First-principles data

Crystal	Symmetry	Case	Functional	Vacuum work function [eV]
MgRh3In2	P4/mmm	(110) surface, 9.0 Å film	DFT-PBEsol	4.51
Au1 In4 Ni1	P4/mmm	(101)-oriented surface, 11.0 Å thick layer	DFT-PBEsol	4.14
MgSn2As2	-	(11-20) film, about 8 Å thick (on the ordered crystal's own axes), with Ge for the outermost Sn	DFT-PBEsol	4.66
Ag2 Au5 In3	C2/c	(001)-oriented surface, 10.3 Å thick layer	DFT-PBEsol	4.58
Ba1 Ga3 Pt1	I4mm	(100)-oriented surface, 11.2 Å thick layer	optB88-vdW	3.71
C2 Nb3 P2 Ti1	P3m1	(11-20)-oriented surface, 8.1 Å thick layer	DFT-HSE06	4.02
Al2 Cu1 Ni3	P4/mmm	(110)-oriented surface, 4.1 Å thick layer	DFT-r2SCAN	4.74
Al5 Co2 Ir1 Ni2	P4mm	(110)-oriented surface, 8.2 Å thick layer	MS-B86bl	4.81
Co1 Ni4 Pd1	P3m1	(11-20)-oriented surface, 3.8 Å thick layer	DFT-PBEsol	4.64
In2 N1 Y6	Fm-3m	(111)-oriented surface, 16.6 Å thick layer	r2SCAN+D3(BJ)-ATM	3.57
Se10 Sn3 Ti2	C2/m	atomically thin sheet, 2 monolayers	r2SCAN+D3(BJ)	5.99
Au1 Hf1 Zn4	P6/mmm	(11-20)-oriented surface, 8.6 Å thick layer	DFT-r2SCAN	4.33
Al1 Si1 Ta1	P3<sub>2</sub>12	(0001)-oriented surface, 9.0 Å thick layer	rev-vdW-DF2	4.24
Hf4 Ru5 Sn1	P4/mmm	(110)-oriented surface, 9.1 Å thick layer	DFT-r2SCAN	4.43
Ga2 Mg1 Ni2 Y1	P-3m1	(11-20)-oriented surface, 8.3 Å thick layer	DFT-PBEsol	4.20
La1 Sn6 V6	P6/mmm	(10-11)-oriented surface, 12.7 Å thick layer	DFT-PBEsol	4.44
Co1 Sc3 Zn2	P4/mmm	(110)-oriented surface, 9.0 Å thick layer	DFT-PBEsol	3.72
YbPb3	Pm-3m	(111) surface, 5.6 Å film	TM	3.51
Ba2 In1	Pnma	(100)-oriented surface, 15.7 Å thick layer	DFT-r2SCAN	2.21
Hf2 In1 Pd3	P-3m1	(10-10)-oriented surface, 4.0 Å thick layer	DFT-r2SCAN	4.00
Pd2PtGe2	Cmc21	(010) surface, 13.6 Å film	DFT-PBEsol	4.64
Fe1 Ru1 Si1	Cmcm	(100)-oriented surface, 7.6 Å thick layer	rVV10+SOC	5.26
Ti2NbAl5	I4/mmm	(100) surface, 9.8 Å film	DFT-r2SCAN	4.21
Al4 Cu1 Mo1	P4/mmm	(101)-oriented surface, 10.1 Å thick layer	HISS	4.45